## Ga$_8$Sr$_3$ (space group P$\bar{1}$, triclinic), neutral Vac$_{\mathrm{Sr}}$ (14-fold site), Ga-rich environment, 44 atoms per supercell
PET-OMat-S (machine-learned potential) results
energy of formation: 0.97 eV

## NiPd$_3$Si$_4$ (space group Pm, monoclinic), neutral Vac$_{\mathrm{Pd}}$ (site 2 of 3), 32-atom supercell, elemental reference states
MS0 results
remark: doubtful: it includes the strain energy of another functional's geometry
energy of formation: 2.65 eV

## Sn$_2$YMg (space group I4/mmm, tetragonal), neutral Vac$_{\mathrm{Mg}}$, 36-atom supercell, elemental reference states
PBEsol results
remark: doubtful
energy of formation: 0.63 eV

## ordered CdS$_{0.2}$Se$_{0.6}$Te$_{0.2}$ (space group Cm, monoclinic), neutral S$_{\mathrm{Se}}$ (site 2 of 3), 30-atom supercell, elemental reference states
r2SCAN results
energy of formation: -0.06 eV